Computed values

| Compound | Symmetry | Functional | Result |
|---|---|---|---|
| CoNi2Zn3 | Cmmm, #65 | r2SCAN | mean Bader charge (Co) -0.03 e; mean Bader charge (Ni) -0.25 e; mean Bader charge (Zn) 0.18 e |
| C8H14N18 | P2_1/c, #14 | r2SCAN+rVV10 | mean Bader charge (C) 0.66 e; mean Bader charge (H) 0.24 e; mean Bader charge (N) -0.48 e |
| PuCl6 | R-3, #148 | r2SCAN+rVV10 | mean Bader charge (Pu) 2.24 e; mean Bader charge (Cl) -0.37 e |
| VS2Cl2 | C2/m, #12 | r2SCAN+rVV10 | mean Bader charge (V) 1.65 e; mean Bader charge (S) -0.25 e; mean Bader charge (Cl) -0.58 e |
| CaYSc2Se4 | P2/m | r2SCAN | mean Bader charge (Ca) 1.41 e; mean Bader charge (Y) 1.72 e; mean Bader charge (Sc) 1.59 e; mean Bader charge (Se) -1.58 e |
| rhombohedral Fe3B7O13Cl | - | r2SCAN+U | mean Bader charge (Fe) 1.50 e; mean Bader charge (B) 2.44 e; mean Bader charge (O) -1.60 e; mean Bader charge (Cl) -0.73 e |
| ZrCoCu | Cmcm, #63 | r2SCAN | mean Bader charge (Zr) 1.47 e; mean Bader charge (Co) -1.02 e; mean Bader charge (Cu) -0.45 e |
| Ba2Pd2Bi | Immm, #71 | r2SCAN+rVV10 | mean Bader charge (Ba) 1.20 e; mean Bader charge (Pd) -0.82 e; mean Bader charge (Bi) -0.75 e |
| BaPtIn4 | Pmma | r2SCAN | mean Bader charge (Ba) 1.22 e; mean Bader charge (Pt) -1.36 e; mean Bader charge (In) 0.04 e |
| scheelite-type YCrO4 | - | r2SCAN+U | mean Bader charge (Y) 2.32 e; mean Bader charge (Cr) 2.15 e; mean Bader charge (O) -1.12 e |
| YAuGeTe3 | P2_1/m, #11 | r2SCAN+rVV10 | mean Bader charge (Y) 1.82 e; mean Bader charge (Au) -0.39 e; mean Bader charge (Ge) 0.47 e; mean Bader charge (Te) -0.63 e |
| Ba3Nb2S9 | P2_1/c, #14 | r2SCAN+rVV10 | mean Bader charge (Ba) 1.53 e; mean Bader charge (Nb) 1.97 e; mean Bader charge (S) -0.95 e |